[DFT-r2SCAN] α-HgNa, r2SCAN structure, axes c < a < b: G/A (ballistic) across (111) = 0.467 ×10¹⁵ S/m²
[DFT-PBEsol] beta′-AgZn [Pm-3m], r2SCAN structure: G/A (ballistic) across (001) = 0.925 ×10¹⁵ S/m², G/A (ballistic) across (110) = 0.902 ×10¹⁵ S/m², G/A (ballistic) across (111) = 0.955 ×10¹⁵ S/m²